Computed values

BaSrCaWO6 (space group F-43m) was studied in HSE06, where its calculated min. direct gap equals 4.33 eV.

Within HSE06, orthorhombic Ag3Cl2Cs4InTe4 (space group C222) is found to have a calculated min. direct gap of 1.68 eV.

tetragonal Br6CoCuRb2 (space group I4/mmm) was studied in HSE06, where its calculated min. direct gap equals 1.68 eV.

monoclinic KO8S2Y (space group C2) was studied in HSE06, where its calculated min. direct gap equals 7.61 eV.

Within PBE, triclinic Al3MnO6 (space group P-1) is found to have a calculated min. direct gap of 0.45 eV.

Within r²SCAN, BaLa2S4 (space group I-42d) is found to have a calculated min. direct gap of 2.53 eV.

In the lab, NbS4 (amorphous) shows a density of 3.38 g/cm³ (mechanochemically prepared powder, gas pycnometry). Within HSEsol, NbS4 (space group C2/c) is found to have a calculated min. direct gap of 1.34 eV and a volumetric mass density of 3.09 g/cm³.

orthorhombic BP2 (space group Cmc21) was studied in HSE06, where its calculated min. direct gap equals 1.36 eV.

Within HSE06, triclinic CoFNiO2 (space group P-1) is found to have a calculated min. direct gap of 3.74 eV.

Within HSE06, CsLa2I5 (space group P4/mbm) is found to have a calculated min. direct gap of 0.84 eV.

rhombohedral AuK5Sb2 (space group R-3m) was studied in HSE06, where its calculated min. direct gap equals 1.67 eV.

K7As3 (space group R-3m) was studied in HSE06, where its calculated min. direct gap equals 0.32 eV, its volumetric mass density equals 2.33 g/cm³ and its E_compound − E_competing phases equals 16 meV per atom.

tetragonal MnO6U2 (space group P42/mnm) was studied in r2SCAN+U, where its calculated min. direct gap equals 1.24 eV.

BaGe2As2 (space group P42mc) was studied in HSE06, where its calculated min. direct gap equals 0.89 eV.

Within PBE, K3LiSiS4 (space group C2) is found to have a calculated min. direct gap of 2.94 eV.

Within HSE06, rhombohedral CrO6TaV2 (space group R3) is found to have a calculated min. direct gap of 2.00 eV and a volumetric mass density of 6.75 g/cm³.